PBEsol run on Ra2Pt2Ag intermetallic [Immm] finished: theoretical density = 11.87 g/cc, D(E_F) = 0.37 per eV per atom
perturbation theory (r2SCAN) run on Au2SbAsTe2 [Cc], temperature: 600, bands: hse06, carriers: holes, doping: 19 finished: ε_∞ (AMSET input) = 34.0
r2SCAN+U run on Cr4O5S [P321] finished: site magnetic moment (max.) = 2.48 μB, μ_0M = 0.00 T, energy of the lowest non-ferromagnetic order relative to the ferromagnetic state = -57 meV per magnetic atom
r2SCAN run on Li2CuTaTe4 [P-42m] finished: volume = 32 Å^3/atom
Boltzmann equation in the hybrid HSE06+D3 run on AlSiS3 [R-3], temperature: 300 finished: direction-averaged lattice thermal conductivity κ_lat at 300 K from the HSE06 phonon BTE = 16.81 W m-1 K-1, lattice contribution to the thermal conductivity at 300 K, minimized over direction (Boltzmann equation, HSE06 hybrid functional) = 4.08 W m-1 K-1, ratio of maximum to minimum directional lattice thermal conductivity at 300 K from the Boltzmann transport equation with HSE06 = 5.67, average phonon broadening relative to mode frequency at 300 K from the BTE with the HSE06 hybrid functional = 0.92 %, wave-like tunneling fraction of κ_L at 300 K from the Boltzmann transport equation with HSE06 = 1.40 %
r2SCAN+rVV10 run on KGeNbO5 [Pna2_1] finished: volume = 15 Å^3/atom
r2SCAN+U run on Sr3WO6 (strontium tungsten oxide) [I4_1/a], NSP calculation finished: computed bandgap energy = 3.6 eV
r2SCAN run on InScNaKO4 [P2_1/m] finished: computed minimum direct energy gap = 3.79 eV
r2SCAN+DMFT at 600 K with no U on the anions, paramagnetic, from the conductivity under 0.5 eV run on Li2HfV6N9 (lithium hafnium vanadium nitride) [P6_322] finished: DMFT plasma frequency from the optical conductivity below 0.5 eV = 2.72 eV
r2SCANh run on AcAuO2 (actinium gold oxide) [R-3m] finished: enthalpy of formation = -2.4 eV per atom
r2SCAN+rVV10 run on RbNaNb2Se4 (rubidium sodium niobium selenide) [P6_3/mmc] finished: computed minimum direct energy gap = 1.21 eV
r2SCAN run on V4ZnGa9 [Cmmm] finished: net magnetic moment μ = 0.0 Bohr magnetons per atom
perturbation theory (r2SCAN) run on ZrIBr [Cm], temperature: 900, bands: hse06, carriers: holes, doping: 19 finished: ε_∞ (AMSET input) = 9.9
HSE06 run on HgCdTe2 (mercury cadmium telluride) [P3m1] finished: computed minimum direct energy gap = 0.56 eV
Boltzmann equation in PET-MAD, on a structure that the potential relaxed and DFT didn't run on NaAlSn2Sb4 (sodium aluminum tin antimonide) [I-4], temperature: 300 finished: fractional contribution of the wave-like channel to κ_ph at T = 300 K from the BTE using a machine-learning potential (MLP) = 2.94 %, fractional four-phonon scattering rate Γ_4/Γ_tot of heat-carrying phonons at 300 K from the Boltzmann transport equation (BTE) using an ML interatomic potential = 17.9 %, phonon MFP at 50% of cumulative κ_L at 300 K from the Boltzmann transport equation with an MLIP = 22.6 nm, aa component of the lattice thermal conductivity tensor at 300 K (phonon Boltzmann equation, ML interatomic potential) = 1.82 W m-1 K-1, b-axis lattice thermal conductivity at 300 K (machine-learned interatomic potential, phonon BTE) = 1.82 W m-1 K-1, lattice contribution to the c-axis thermal conductivity at 300 K from Boltzmann transport theory with a machine learning potential (MLP) = 1.74 W m-1 K-1
r2SCAN+rVV10 run on PdTe3 [R-3m] finished: B_0 = 75 GPa